DFT results

3C-SiC, point defect Ta_C, net charge +3, off-centre Ta in the optimised geometry, akin to an interstitial with an adjacent vacancy / DFT (PBEsol) / Ta self-force constant along the softest principal axis 26.0 eV/Å² / middle eigenvalue of the on-site force-constant matrix of Ta 38.7 eV/Å² / on-site spring constant k_max of tantalum in the direction of greatest stiffness 38.7 eV/Å²
beta-Ga2O3, point defect Ta_Ga, octahedral Ga site, +2 charge state / HSE06 hybrid DFT / Ta self-force constant along the softest principal axis 27.5 eV/Å² / middle eigenvalue of the on-site force-constant matrix of Ta 32.3 eV/Å² / on-site spring constant k_max of tantalum in the direction of greatest stiffness 37.0 eV/Å²
zinc-blende AlP (#216), point defect Ta_Al, neutral charge state, spin magnetic moment 2 μB / r2SCAN meta-GGA / isotropic on-site force constant of Ta 16.3 eV/Å²
zinc-blende AlAs, point defect Ta_Al, neutral charge state, spin magnetic moment 2 μB / DFT (PBEsol) / isotropic on-site force constant of Ta 14.7 eV/Å²
cubic BN, point defect Ta_B, in the q = +2 charge state / DFT (PBEsol) (remark: from a small supercell, whose images affect the defect strongly) / isotropic on-site force constant of Ta 51.5 eV/Å²
monoclinic HfO2 (P21/c), Ta on Hf's site, charge +1 / HSE06 hybrid DFT / Ta self-force constant along the softest principal axis 31.0 eV/Å² / middle eigenvalue of the on-site force-constant matrix of Ta 31.3 eV/Å² / on-site spring constant k_max of tantalum in the direction of greatest stiffness 32.5 eV/Å²
zinc-blende Ge0.5Si0.5, point defect Ta_Ge, ordered approximant, q = -1 defect with 2 unpaired e⁻ / HSE06 hybrid DFT (remark: from a small supercell, whose images affect the defect strongly) / isotropic on-site force constant of Ta 16.0 eV/Å²
diamond cubic Si (#227), point defect Ta_Si, q = -1, spin state 2S = 2 / r2SCAN meta-GGA / isotropic on-site force constant of Ta 15.6 eV/Å²
corundum (Al2O3), point defect Ta_Al, in the q = +2 charge state / r2SCAN meta-GGA / Ta self-force constant along the softest principal axis 35.2 eV/Å² / middle eigenvalue of the on-site force-constant matrix of Ta 42.0 eV/Å² / on-site spring constant k_max of tantalum in the direction of greatest stiffness 42.0 eV/Å²
beta-Si3N4 (P63/m), Ta on Si's site, charge +1 / r2SCAN meta-GGA / Ta self-force constant along the softest principal axis 36.6 eV/Å² / middle eigenvalue of the on-site force-constant matrix of Ta 44.5 eV/Å² / on-site spring constant k_max of tantalum in the direction of greatest stiffness 53.0 eV/Å²
ZnInGaO4 (R3m), Ta on Zn's site, ordered model, charge +3 / r2SCAN meta-GGA / Ta self-force constant along the softest principal axis 38.0 eV/Å² / middle eigenvalue of the on-site force-constant matrix of Ta 47.8 eV/Å² / on-site spring constant k_max of tantalum in the direction of greatest stiffness 47.8 eV/Å²